Simulation summary

[HSE06 with spin–orbit coupling] ZnAu2F8 (zinc gold fluoride) (P21/c, No. 14), hole-type charge carriers (remark: The holes are so heavy that they may hop rather than move in bands, which the calculation assumes): maximum PF/τ at 300 K = 17 ×10¹⁰ W/(m K² s), maximum PF/τ at 600 K = 23 ×10¹⁰ W/(m K² s), maximum PF/τ at 900 K = 23 ×10¹⁰ W/(m K² s)